Crystal & Symmetry & Case & Method & Defect formation energy [eV] \\
\hline
Hf₆FeGe₂ & P31m, no. 157 & neutral Fe-on-Ge antisite defect (Fe_Ge), 27-atom cell, chemical potentials of the pure elements & PET-OMat-S (machine-learned potential) & 1.9 \\